First-principles data

crystal & space group & case & theory & remark & result \\
\hline
InRh4Ca2Sb3 & C222 & - & HSE12s & - & density of states within about 0.4 eV of the Fermi level 0.448 states/eV per atom \\
Hf2S & P63/mmc & Re substituting for Hf, 1 in 16 & OFR2 & - & density of states within about 0.4 eV of the Fermi level 0.342 states/eV per atom \\
Al3Ru2 & I4/mmm & Pd_{Ru} center, substitution level 1/18 & DFT (r2SCAN) & - & density of states within about 0.4 eV of the Fermi level 0.254 states/eV per atom \\
Ru7Ba2O18 & P-1 & - & HSE12s & - & density of states within about 0.4 eV of the Fermi level 0.319 states/eV per atom \\
rock-salt InP & Fm-3m & As_{P} center, substitution level 1/27 & DFT-PBEsol & doubtful & density of states within about 0.4 eV of the Fermi level 0.407 states/eV per atom \\
Al2Mg6Sr & P4/mmm & neutral N_{i} center, cell size N_atoms = 72 & DFT (r2SCAN) & - & density of states within about 0.4 eV of the Fermi level 0.415 states/eV per atom \\
Pt2Sn2VSe10 & P-3m1 & neutral antisite vanadium on the Pt sublattice, cell size N_atoms = 45 & r2SCAN+D3(BJ) & - & density of states within about 0.4 eV of the Fermi level 0.347 states/eV per atom; spin polarisation near the Fermi level 56.74 %; net spin moment of the cell 5.095 μB; largest spin moment on one atom 1.762 μB \\
MoV3 & Fm-3m & - & hybrid DFT (HSE06) & - & density of states within about 0.4 eV of the Fermi level 1.109 states/eV per atom \\
D022 Al3Ta & - & Nb_{Ta} center, substitution level 1/9 & rev-vdW-DF2 & - & density of states within about 0.4 eV of the Fermi level 0.179 states/eV per atom \\
Ta5Si3 & Fmmm & Pb substituting for Ta (11-fold site), 1 in 20 & TM & - & density of states within about 0.4 eV of the Fermi level 0.395 states/eV per atom \\
Co9Ir & P-6m2 & Ni_{Co} center (site 4 of 5), dopant: Ni, 2.78% & DFT-PBEsol & - & density of states within about 0.4 eV of the Fermi level 1.050 states/eV per atom; spin polarisation near the Fermi level -32.68 %; net spin moment of the cell 56.78 μB; largest spin moment on one atom 1.670 μB \\
B2 MnNi & Pm-3m & W_{Mn} center, dopant: W, 3.7% & DFT-PBEsol & - & density of states within about 0.4 eV of the Fermi level 0.887 states/eV per atom; spin polarisation near the Fermi level -35.31 %; net spin moment of the cell 109.2 μB; largest spin moment on one atom 3.407 μB \\
Mg4Ag3Ge & R-3m & neutral Ge vacancy, 32-atom cell & DFT-PBEsol & - & density of states within about 0.4 eV of the Fermi level 0.309 states/eV per atom \\
SnPd6Nb & P4/mmm & neutral Vac_{Pd} center (next to 2 Nb, 8 Pd and 2 Sn), cell size N_atoms = 32 & DFT (r2SCAN) & - & density of states within about 0.4 eV of the Fermi level 0.529 states/eV per atom \\
ZrSn3S5BrTe2 & P1 & middle pair & hybrid DFT (HSE06) & - & density of states within about 0.4 eV of the Fermi level 0.205 states/eV per atom \\
MgAg8Sn2 & P-1 & neutral C interstitial, 33-atom cell & DFT (LDA) & - & density of states within about 0.4 eV of the Fermi level 0.293 states/eV per atom \\
SnIn2Ni6Sb & P-6m2 & Co_{Ni} center (next to 2 In, 6 Ni and 3 Sb), substitution level 1/24 & DFT-PBEsol & - & density of states within about 0.4 eV of the Fermi level 0.641 states/eV per atom \\
AlPd3Pt4 & I4/mmm & neutral Vac_{Pd} center (next to 4 Al and 8 Pt), cell size N_atoms = 32 & SG4 & - & density of states within about 0.4 eV of the Fermi level 1.019 states/eV per atom \\
Mo3B2 & P4/mbm & As_{Mo} center (6-fold site), substitution level 1/18 & DFT (r2SCAN) & - & density of states within about 0.4 eV of the Fermi level 0.483 states/eV per atom \\
AgPdPtB & R3m & - & hybrid DFT (HSE06) & - & density of states within about 0.4 eV of the Fermi level 0.188 states/eV per atom \\
In2Pd9Y & P4/mmm & - & r2SCAN+rVV10 & - & density of states within about 0.4 eV of the Fermi level 0.657 states/eV per atom \\
ZrTi2CrN4 & P4/mmm & neutral Vac_{Zr} center, cell size N_atoms = 32 & DFT (r2SCAN) & - & density of states within about 0.4 eV of the Fermi level 0.377 states/eV per atom; spin polarisation near the Fermi level 10.05 %; largest spin moment on one atom 2.604 μB \\
MoTi2P2 & P4/mbm & - & DFT-PBEsol & - & density of states within about 0.4 eV of the Fermi level 0.607 states/eV per atom; shear modulus (Hill average) 111.6 GPa; Young's modulus (Hill average) 280.5 GPa; elastic constant C11 342.7 GPa; elastic constant C12 113.2 GPa; elastic constant C13 134.7 GPa \\
Ta2PtSe6 & - & neutral Pt_{Se} center (site 2 of 3) in a sheet, cell size N_atoms = 27 & r2SCAN+D3(BJ)-ATM & - & density of states within about 0.4 eV of the Fermi level 0.153 states/eV per atom \\
GaIn4Mg4 & Cm & - & rMGGAC & - & density of states within about 0.4 eV of the Fermi level 0.386 states/eV per atom \\
Ga4N3As & Pmn2_1 & - & DFT (LDA) & doubtful & density of states within about 0.4 eV of the Fermi level 0.114 states/eV per atom \\
Ti6In2N & P4/mmm & - & rev-vdW-DF2 & - & density of states within about 0.4 eV of the Fermi level 1.190 states/eV per atom \\
L12 Co3Ti & Pm-3m & - & MVS & doubtful & density of states within about 0.4 eV of the Fermi level 0.865 states/eV per atom; spin polarisation near the Fermi level -92.21 %; largest spin moment on one atom 1.236 μB \\
cubic Ti2C & - & Y_{Ti} center, dopant: Y, 3.12% & DFT (r2SCAN) & - & density of states within about 0.4 eV of the Fermi level 0.517 states/eV per atom \\
Ba4PdAu3 & Pmm2 & - & N12 & - & density of states within about 0.4 eV of the Fermi level 0.635 states/eV per atom \\
BaAl2Ge2 & I4/mmm & Si substituting for Ge, 1 in 10 & optB88-vdW & - & density of states within about 0.4 eV of the Fermi level 0.242 states/eV per atom \\
Ba3Au4 & R-3 & - & optB88-vdW & - & density of states within about 0.4 eV of the Fermi level 0.535 states/eV per atom \\